[DFT (r2SCAN)] BaAg(SO4)2 (C2/m): m*_DOS (electrons) = 12 mₑ, effective conduction band density of states (300 K) = 1e+21 per cm³, energy separation to the next conduction band of the same spin = 4.30 eV, valence-band hole effective mass = 9.0 mₑ, effective hole mass for density of states calculations = 9.6 mₑ, valence band effective density of states Nv at room temperature = 7.5e+20 per cm³